First-principles data

| Compound | Space group | System | Theory | Remark | Result |
|---|---|---|---|---|---|
| GaIn<sub>3</sub>ScN<sub>5</sub>(100) surface | Imm2 | 5.2 Å slab | HSE06 | doubtful: the cells may differ in a second way, such as a distortion that only some of them made, so their differences needn't come from the stated change | electron affinity 4.18 eV |
| Pd<sub>5</sub>Rh(101) surface | P4/mmm | 5.3 Å slab | PBEsol | - | work function 5.13 eV |
| La5Ag4Cu | P4/mmm | - | r2SCAN+D3(BJ) | - | computed band gap 0.00 eV |
| Ti2Nb2CN3 | P4mm | neutral Nb vacancy (next to 4 C and 2 N), 32-atom cell, from the pure elements | HSE06 | doubtful: it includes the strain energy of another functional's geometry | defect formation energy 3.71 eV |